Simulation summary

According to LDA, cubic TiNbCr4 (F-43m, #216) has a cell volume per atom of 13 Å^3/atom.
At the rVV10 level, tetragonal AgIn2SbTe2 (I-4m2, #119) shows a lowest zone-center optical phonon frequency (negative if imaginary) of 24.52 cm^-1.
At the PBEsol+D3 level, tetragonal RbKLi2S2 (P4mm, #99) shows a theoretical Eg^dir of 2.821 eV.
According to PBEsol, monoclinic Ag2InGaF6 (C2/m, #12) (remark: doubtful: two programs disagree under PBEsol) has an electron effective mass of 0.74 m0.
According to r2SCAN, trigonal AcScTeO6 (P312, #149) (-1% [0001] uniaxial strain) has a lowest zone-center optical phonon frequency (negative if imaginary) of 89.88 cm^-1.
At the HSE06 level, MnCdTe2 (P-4m2) shows a cell volume per atom of 34 Å^3/atom.
According to r2SCAN, orthorhombic CsH2I (Pmmn, #59) ((001)-plane biaxial strain: +1.6%) has a lowest zone-center optical phonon frequency (negative if imaginary) of -163.8 cm^-1, a direction-averaged optical dielectric constant of 2.617 and a n_avg (long-wavelength limit, mean over directions) of 1.618.
According to r2SCAN, InGa2AlO6 (P1) has an E_f of -2.3 eV/atom.